Calculated properties

compound, method, remark, result
tantalum dioxide (110) contact on lead sesquioxide (10-2), r2SCAN+rVV10 with HSE06 band edges, this method failed a lab check: a barrier's change between two metals on one substrate, n-type Schottky barrier 1.15 eV; p-type Schottky barrier 0.84 eV
amorphous Ti₀.₈B₀.₂O₁.₃₈N₀.₃₅ on a gallium nitride substrate, r2SCAN with hybrid band edges, a learned potential made the glass; this method failed a lab check: barrier for electrons, barrier height for electrons going from GaN to Ti₀.₈B₀.₂O₁.₃₈N₀.₃₅ 0.582 eV
cobalt(0001)/bixbyite-type indium oxide (110), r2SCAN+rVV10 with HSE06 band edges, -, n-type Schottky barrier -0.26 eV
HfN on 3C-SiC(001), r2SCAN with HSE06 band edges, this method failed its lab check, n-type Schottky barrier 0.32 eV; p-type Schottky barrier 1.91 eV
tungsten disilicide (001) contact on zinc oxide (10-10), r2SCAN+rVV10 with HSE06 band edges, this method failed a lab check: a barrier's change between two metals on one substrate, n-type Schottky barrier -0.19 eV; p-type Schottky barrier 2.72 eV
amorphous magnesium titanate on a silicon substrate, r2SCAN with hybrid band edges, a learned potential made the glass; this method failed its lab check, barrier height for electrons going from Si to MgTiO₃ 0.495 eV; barrier height for holes going from Si to MgTiO₃ 3.624 eV
aluminum arsenide (001)/Ru₂B₃ interface, r2SCAN with HSE06 band edges, this method failed its lab check, n-type Schottky barrier 0.82 eV; p-type Schottky barrier 1.17 eV
PdCoO₂(01-12) contact on gadolinium oxide (110), r2SCAN+rVV10 with HSE06 band edges, this method failed a lab check: a barrier's change between two metals on one substrate; 4f levels left out, n-type Schottky barrier 2.94 eV; p-type Schottky barrier 2.45 eV
boron phosphide (001)/terbium interface, r2SCAN with HSE06 band edges, this method failed a lab check: a barrier's change between two contacts on one III–V crystal; this method failed a lab check: a barrier's change between two nitrides or other such compounds on Si or Ge; 4f levels left out, n-type Schottky barrier 1.04 eV; p-type Schottky barrier 0.91 eV
scandium trialuminide (100) contact on HgCdTe₂(001) [zincblende (100)], r2SCAN+rVV10 with HSE06 band edges, this method failed a lab check: a barrier's change between two metals on one substrate, n-type Schottky barrier -0.31 eV; p-type Schottky barrier 0.74 eV
tantalum hemicarbide (01-11) contact on BST50(100) [perovskite (110)], r2SCAN+rVV10 with HSE06 band edges, this method failed a lab check: a barrier's change between two metals on one substrate, n-type Schottky barrier 0.02 eV; p-type Schottky barrier 3.29 eV
diamond(111)/Ti₃Cu₄ interface, r2SCAN with HSE06 band edges, this method failed its lab check, n-type Schottky barrier 3.83 eV; p-type Schottky barrier 1.47 eV
germanium(110)/tantalum monoboride interface, r2SCAN with HSE06 band edges, this method failed its lab check, n-type Schottky barrier 0.36 eV; p-type Schottky barrier 0.29 eV
lead(111)/4H-type silicon carbide (10−10), r2SCAN+rVV10 with HSE06 band edges, -, n-type Schottky barrier 1.71 eV
InGaAs₂(001)/VNi₂ interface, r2SCAN with HSE06 band edges, this method failed its lab check, n-type Schottky barrier -0.03 eV; p-type Schottky barrier 0.55 eV
Ru(0001) on ZrO2(100) (polar orthorhombic hafnia structure), r2SCAN+rVV10 with HSE06 band edges, -, n-type Schottky barrier 1.72 eV